Simulation summary

HSEsol gives LiCdInSe3 (#8) (+1% isotropic strain within the (010) plane) an electron effective mass of 0.17 electron masses.
GGA-PBEsol gives Ir7Ag (#225) a calculated band gap of 0.00 eV.